First-principles data

According to r2SCAN-D4/SMD//B3LYP-D4 with 12 explicit outer waters, the aqueous half-reaction [Cu(C4H13N3)(H2O)2]²⁺ + e⁻ ⇌ [Cu(C4H13N3)(H2O)]⁺ + H2O (ligand, in any protonation state: diethylenetriamine) (remark: the method's mean absolute error on like measurements is 0.30 V) has an E° vs SHE of -0.58 V.
At the ωB97M-V/C-PCM//B3LYP-D4 with no outer waters and a literature proton hydration energy level, the aqueous half-reaction [CoCl3(H2O)3] + e⁻ ⇌ [CoCl3(H2O)3]⁻ (remark: the same calculation in ωB97M-V/SMD missed its lab check) shows an E° vs SHE of 2.19 V.
At the ωB97M-V/SMD//B3LYP-D4 with no outer waters and a literature proton hydration energy level, the aqueous half-reaction [MoO(OH)2(H2O)3]⁺ + e⁻ ⇌ [Mo(OH)4(H2O)2] (remark: this method missed its lab check; the method's mean absolute error on like measurements is 0.49 V) shows an E° vs SHE of -0.19 V.
At the LC-ωPBE-D3(BJ)/SMD//B3LYP-D4 with no outer waters and a literature proton hydration energy level, the aqueous half-reaction [Ru(HO2)2(H2O)4]²⁺ + e⁻ ⇌ [Ru(HO2)2(H2O)4]⁺ (ligand, in any protonation state: peroxide) (remark: the same calculation in ωB97M-V/SMD missed its lab check; the method's mean absolute error on like measurements is 0.44 V) shows an E° vs SHE of 1.41 V.
According to ωB97M-V/C-PCM//B3LYP-D4 with no outer waters and a literature proton hydration energy, the aqueous half-reaction [FeCl3(H2O)3] + e⁻ ⇌ [FeCl3(H2O)2]⁻ + H2O (remark: the same calculation in ωB97M-V/SMD missed its lab check) has an E° vs SHE of 1.20 V.
At the PBE0-D3(BJ)/SMD//B3LYP-D4 with 12 explicit outer waters level, the aqueous half-reaction [MoO3Cl]⁻ + H2O + e⁻ ⇌ [MoO2Cl(OH)2]²⁻ (remark: the method's mean absolute error on like measurements is 0.19 V) shows an E° vs SHE of -0.41 V.
According to PBE0-D3(BJ)/SMD//B3LYP-D4 with no outer waters and a literature proton hydration energy, the aqueous half-reaction [MnF(H2O)5]²⁺ + e⁻ ⇌ [MnF(H2O)5]⁺ (remark: the same calculation in ωB97M-V/SMD missed its lab check; the method's mean absolute error on like measurements is 0.38 V) has an E° vs SHE of 1.50 V.
According to DLPNO-CCSD(T)/CBS//B3LYP-D4 plus ωB97M-V/SMD solvation with no outer waters and a literature proton hydration energy, the electrochemical reduction of [SnCl3(H2O)3]⁺(aq) by 2 e⁻ to give [SnCl3]⁻(aq) with loss of 3 H2O (remark: the same calculation in ωB97M-V/SMD missed its lab check; the method's mean absolute error on like measurements is 0.29 V) has an E° vs SHE of 0.61 V.
At the r2SCAN-D4/SMD//B3LYP-D4 with no outer waters and a literature proton hydration energy level, the aqueous half-reaction [MoCl5(H2O)] + e⁻ ⇌ [MoCl5(H2O)]⁻ (remark: the same calculation in ωB97M-V/SMD missed its lab check; the method's mean absolute error on like measurements is 0.26 V) shows an E° vs SHE of 1.27 V.
At the PBE0-D3(BJ)/SMD//B3LYP-D4 with no outer waters and a literature proton hydration energy level, the aqueous half-reaction [RuF4(H2O)2]⁻ + e⁻ ⇌ [RuF4(H2O)2]²⁻ (remark: the same calculation in ωB97M-V/SMD missed its lab check; the method's mean absolute error on like measurements is 0.38 V) shows an E° vs SHE of -1.54 V.
At the r2SCAN-D4/SMD//B3LYP-D4 with 12 explicit outer waters level, the aqueous half-reaction [Fe(C2H7NO)(H2O)5]³⁺ + e⁻ ⇌ [Fe(C2H7NO)(H2O)4]²⁺ + H2O (ligand, in any protonation state: ethanolamine) (remark: the method's mean absolute error on like measurements is 0.30 V) shows an E° vs SHE of 0.31 V.
At the r2SCAN-D4/SMD//B3LYP-D4 with no outer waters level, the aqueous half-reaction [RuOF4(OH)]⁻ + 2 H⁺ + 2 e⁻ ⇌ [RuF4(OH)(H2O)]⁻ (remark: the same calculation in ωB97M-V/SMD missed its lab check; the method's mean absolute error on like measurements is 0.26 V) shows an E° vs SHE of 1.17 V.
At the ωB97M-V/SMD//B3LYP-D4 with no outer waters level, the aqueous half-reaction [VOCl(OH)(H2O)2] + H2O + H⁺ + e⁻ ⇌ [VCl(OH)2(H2O)3] (remark: this method missed its lab check; the method's mean absolute error on like measurements is 0.49 V) shows an E° vs SHE of 0.50 V.
At the ωB97M-V/SMD//B3LYP-D4 with 12 explicit outer waters level, the aqueous half-reaction [MoOF4(OH)]²⁻ + H⁺ + e⁻ ⇌ [MoF4(OH)2]²⁻ (remark: the method's mean absolute error on like measurements is 0.19 V) shows an E° vs SHE of -0.18 V.
According to ωB97M-V/C-PCM//B3LYP-D4 with no outer waters, the aqueous half-reaction [MoO2F(OH)(H2O)2] + H⁺ + e⁻ ⇌ [MoOF(OH)2(H2O)2] (remark: the same calculation in ωB97M-V/SMD missed its lab check) has an E° vs SHE of 0.19 V.
According to ωB97M-V/SMD//B3LYP-D4 with no outer waters and a literature proton hydration energy, the aqueous half-reaction [CoF3(H2O)3] + e⁻ ⇌ [CoF3(H2O)2]⁻ + H2O (remark: this method missed its lab check; the method's mean absolute error on like measurements is 0.49 V) has an E° vs SHE of 1.51 V.
At the r2SCAN-D4/SMD//B3LYP-D4 with 12 explicit outer waters level, the electrode reaction [Fe(OH)2(H2O)4]⁺ + H⁺ + e⁻ ⇄ [Fe(OH)(H2O)5]⁺ in aqueous media (remark: the method's mean absolute error on like measurements is 0.30 V) shows an E° vs SHE of 0.18 V.
At the r2SCAN-D4/SMD//B3LYP-D4 with no outer waters and a literature proton hydration energy level, the aqueous half-reaction [Cu(C3H4N2)2(H2O)4]²⁺ + e⁻ ⇌ [Cu(C3H4N2)2]⁺ + 4 H2O (ligand, in any protonation state: imidazole) (remark: the same calculation in ωB97M-V/SMD missed its lab check; the method's mean absolute error on like measurements is 0.26 V) shows an E° vs SHE of 0.59 V.
According to r2SCAN-D4/SMD//B3LYP-D4 with no outer waters and a literature proton hydration energy, the aqueous half-reaction [Ru(H2PO4)(H2O)5]²⁺ + e⁻ ⇌ [Ru(H2PO4)(H2O)5]⁺ (ligand, in any protonation state: phosphate) (remark: the same calculation in ωB97M-V/SMD missed its lab check; the method's mean absolute error on like measurements is 0.26 V) has an E° vs SHE of 0.11 V.
According to ωB97M-V/SMD//B3LYP-D4 with 12 explicit outer waters, the aqueous half-reaction [RuF3(OH)(H2O)2] + e⁻ ⇌ [RuF3(OH)(H2O)2]⁻ (remark: the method's mean absolute error on like measurements is 0.19 V) has an E° vs SHE of 0.88 V.
According to PBE0-D3(BJ)/SMD//B3LYP-D4 with no outer waters, the aqueous half-reaction [SnF2(OH)4]²⁻ + 2 H⁺ + 2 e⁻ ⇌ [SnF2(OH)2]²⁻ + 2 H2O (remark: the same calculation in ωB97M-V/SMD missed its lab check; the method's mean absolute error on like measurements is 0.38 V) has an E° vs SHE of -0.02 V.
According to r2SCAN-D4/SMD//B3LYP-D4 with no outer waters and a literature proton hydration energy, the aqueous half-reaction [MoOF(OH)3]⁻ + H2O + e⁻ ⇌ [MoF(OH)5]²⁻ (remark: the same calculation in ωB97M-V/SMD missed its lab check; the method's mean absolute error on like measurements is 0.26 V) has an E° vs SHE of -1.79 V.
According to ωB97M-V/SMD//B3LYP-D4 with no outer waters and a literature proton hydration energy, the aqueous half-reaction [Pt(OH)2(H2O)4]²⁺ + 2 e⁻ ⇌ [Pt(OH)2(H2O)2] + 2 H2O (remark: this method missed its lab check; the method's mean absolute error on like measurements is 0.49 V) has an E° vs SHE of 1.31 V.
At the PBE0-D3(BJ)/SMD//B3LYP-D4 with 12 explicit outer waters level, the aqueous half-reaction [MoOCl(OH)2(H2O)2] + H⁺ + e⁻ ⇌ [MoCl(OH)3(H2O)2] (remark: the method's mean absolute error on like measurements is 0.19 V) shows an E° vs SHE of -0.12 V.
According to r2SCAN-D4/SMD//B3LYP-D4 with no outer waters and a literature proton hydration energy, the aqueous half-reaction [Co(C2H8N2)(H2O)4]³⁺ + e⁻ ⇌ [Co(C2H8N2)(H2O)4]²⁺ (ligand, in any protonation state: ethylenediamine) (remark: the same calculation in ωB97M-V/SMD missed its lab check; the method's mean absolute error on like measurements is 0.26 V) has an E° vs SHE of 1.05 V.
At the ωB97M-V/SMD//B3LYP-D4 with no outer waters and a literature proton hydration energy level, the aqueous half-reaction [MoO(OH)3(H2O)] + H2O + e⁻ ⇌ [Mo(OH)5(H2O)]⁻ (remark: this method missed its lab check; the method's mean absolute error on like measurements is 0.49 V) shows an E° vs SHE of -0.87 V.
At the r2SCAN-D4/SMD//B3LYP-D4 with 12 explicit outer waters level, the aqueous-phase redox equilibrium [Fe(OH)2(H2O)4]⁺ + e⁻ ⇌ [Fe(OH)2(H2O)4]⁰ (remark: the method's mean absolute error on like measurements is 0.30 V) shows an E° vs SHE of -0.28 V.
At the LC-ωPBE-D3(BJ)/SMD//B3LYP-D4 with no outer waters and a literature proton hydration energy level, the aqueous half-reaction [VOF2(OH)(H2O)2] + e⁻ ⇌ [VOF2(OH)(H2O)]⁻ + H2O (remark: the same calculation in ωB97M-V/SMD missed its lab check; the method's mean absolute error on like measurements is 0.44 V) shows an E° vs SHE of 0.89 V.
According to ωB97M-V/C-PCM//B3LYP-D4 with no outer waters and a literature proton hydration energy, the electrochemical reduction of [Sb(OH)4(H2O)2]⁺(aq) by 2 e⁻ to give [Sb(OH)4]⁻(aq) with loss of 2 H2O (remark: the same calculation in ωB97M-V/SMD missed its lab check) has an E° vs SHE of 0.63 V.
According to r2SCAN-D4/SMD//B3LYP-D4 with 12 explicit outer waters, the aqueous half-reaction [VO2(OH)2]⁻ + H2O + H⁺ + e⁻ ⇌ [VO(OH)3(H2O)]⁻ (remark: the method's mean absolute error on like measurements is 0.30 V) has an E° vs SHE of -0.06 V.
According to ωB97M-V/SMD//B3LYP-D4 with no outer waters and a literature proton hydration energy, the aqueous-phase redox equilibrium [Ru(C6H4O2)(H2O)4]⁺ + e⁻ ⇌ [Ru(C6H4O2)(H2O)4]⁰ (ligand, in any protonation state: catecholate) (remark: this method missed its lab check; the method's mean absolute error on like measurements is 0.49 V) has an E° vs SHE of -0.05 V.
At the ωB97M-V/SMD//B3LYP-D4 with no outer waters level, the aqueous half-reaction [Ti(OH)4(H2O)2] + H⁺ + e⁻ ⇌ [Ti(OH)3(H2O)3] (remark: this method missed its lab check; the method's mean absolute error on like measurements is 0.49 V) shows an E° vs SHE of -0.33 V.